- 4H-SiC (P63mc), Cl on C's site next to interstitial N, 4H polytype, charge -1, spin 1/2, on the hexagonal site of C, about Cs symmetry, nucleus: Si with 3 C at 1.90 Å, 1 Cl at 1.94 Å and 3 Si at 2.51 Å, with the most spin: HSE06 (remark: the isotropic part lacks core polarization) isotropic hyperfine interaction with the ²⁹Si nucleus -378 MHz, axial component b of the ²⁹Si hyperfine tensor (A∥ = a + 2b) -29.8 MHz
- diamond cubic Si (Fd-3m), pair made of a substitutional Pt impurity and a substitutional Sn impurity, charge -1, spin 1/2, about C1 symmetry, nucleus: Si with 1 Pt at 2.31 Å and 3 Si at 2.33 to 2.37 Å, 2.31 Å from the atom with the most spin: DD-PBE0 on HSE06 geometries (remark: sensitive to the k-mesh; rough, as it's sensitive to the k-mesh; the isotropic part lacks core polarization) isotropic hyperfine interaction with the ²⁹Si nucleus -96.0 MHz, axial component b of the ²⁹Si hyperfine tensor (A∥ = a + 2b) -16.8 MHz